The Mo_W–H_i complex in tungstenite (tungsten disulphide) (P63/mmc) (2H polytype, at the measured lattice, charge 0, Cs symmetry, local vibrational mode: the 3rd highest of 4, a bend or wag of H across its bond to S) was studied in RPBE, where its wave number within the harmonic approximation equals 545 cm⁻¹.
The band of the C-H stretch of CH3 bonded to N (the 4th highest in wavenumber of 4 such; one mode per cell) at the reacting site after the step Hf(NMe2)4 → Hf(NMe2)3* + NMe2* on Ru(0001), with a quarter layer of O in hcp hollows (2×2) (simulation cell of 1.0 nm²) was studied in rev-vdW-DF2 (remark: such values missed their lab check in r2SCAN+rVV10; the product may have lower forms), where its wave number (harmonic) equals 2634 cm⁻¹.
Within r2SCAN+rVV10, the band of the bend of OH bonded to Hf and In (the higher in wavenumber of 2 such; one mode per cell) at the reacting site before the step O-H* + O-HfCl3* → (O)2HfCl2* + HCl (earlier: HfCl4 binds at O-H and loses Cl as HCl) on a-InGaZnO4 (6.9 OH/nm²) (simulation cell of 1.2 nm²) (remark: such values missed their lab check in r2SCAN+rVV10; one small patch, and a learned potential made the glass) is found to have a wave number (harmonic) of 1147 cm⁻¹ and an ω_harm (D in place of H) of 831 cm⁻¹.
Within HSE06 at r2SCAN's lattice, the B_Ga–Sn_Ga complex in wurtzite gallium(III) nitride (charge +1, C1 symmetry, local vibrational mode: the 2nd highest of 7) (remark: may lie within the host's longitudinal optical band) is found to have a wave number within the harmonic approximation of 774 cm⁻¹.
Within PBEsol at r2SCAN's lattice, the B_Ga–V_As complex in ZB gallium(III) arsenide (charge +1, Cs symmetry, local vibrational mode: the 2nd highest of 3) is found to have a harmonic vibrational frequency (64-site supercell, single k-point) of 611 cm⁻¹.
The band of the bend of OH bonded to Si (mixed with the bend of CH bonded to two C and Ru; the 2nd highest in wavenumber of 3 such; one mode per cell) at the reacting site before the step O-Ru(C5H5)(CO)2* + H2O → O-Ru(OH)(CO)2* + CpH (earlier: RuCpEt(CO)2 binds at O-H and loses Et as C2H6) on α-cristobalite SiO2(101) surface with 4.9 single silanol groups per nm² (simulation cell of 1.6 nm²) was studied in rev-vdW-DF2 (remark: such values missed their lab check in r2SCAN+rVV10), where its wave number (harmonic) equals 1010 cm⁻¹.
The N_O–V_Al complex in θ-aluminum oxide (charge 0, at a 3-fold site of O, Cs symmetry, local vibrational mode: the only one, mainly a stretch of O-N) was studied in HSE06 at r2SCAN's lattice (remark: its lab check passed, but had no case like this), where its wave number within the harmonic approximation equals 1453 cm⁻¹.
Within RPBE at r2SCAN's lattice, the C_O–N_O complex in hafnia (HfO2) (Pca21) (charge 0, at a 4-fold site of O, C1 symmetry, local vibrational mode: the only one, mainly a stretch of N-C) (remark: its lab check passed, but had no case like this) is found to have a wave number within the harmonic approximation of 986 cm⁻¹.
The C_O–Ga_Zr complex in monoclinic zirconium dioxide (P21/c) (charge +2, at a 3-fold site of O, C1 symmetry, local vibrational mode: the 2nd highest of 2, mainly a stretch of O-C) was studied in r2SCAN (remark: its lab check passed, but had no case like this), where its wave number within the harmonic approximation equals 1175 cm⁻¹, its harmonic vibrational wavenumber after ¹²C → ¹³C isotopic substitution of the defect's C equals 1146 cm⁻¹ and its ω_harm (¹⁶O→¹⁸O, one O at 1.34 Å from defect C) equals 1155 cm⁻¹.
A gain peak (mostly the antisymmetric N-C stretch of CH3 bonded to N) in the infrared difference spectrum (after less before, reacting groups only, field normal to the surface, 20 cm-1 line width) of the step Ge-H* + Hf(NMe2)4 → Ge-Hf(NMe2)3* + HNMe2 on Ge(111):H with one H on every atop site (simulation cell of 1.2 nm²) was studied in r2SCAN+rVV10 (remark: the product may have lower forms), where its wave number (harmonic) equals 1173 cm⁻¹.
Within rev-vdW-DF2, the band of the in-plane vibration of H bonded to three Mo (mixed with the up-and-down vibration of H bonded to three Mo; the lower in wavenumber of 2 such; one mode per cell) at the reacting site before the step NMe2* + H* → HNMe2 (earlier: HNMe2 dissociates at a bond to H) on clean (110) surface of molybdenum (simulation cell of 1.1 nm²) (remark: such values missed their lab check in r2SCAN+rVV10) is found to have a wave number (harmonic) of 753 cm⁻¹.
Within r2SCAN, the Cl_Se–P_Se complex in 2H-tungsten diselenide (2H polytype, at the measured lattice, charge 0, C3v symmetry, local vibrational mode: the highest of 2) is found to have a wave number within the harmonic approximation of 387 cm⁻¹ and a harmonic frequency for ³⁷Cl substituted for ³⁵Cl on the defect Cl of 386 cm⁻¹.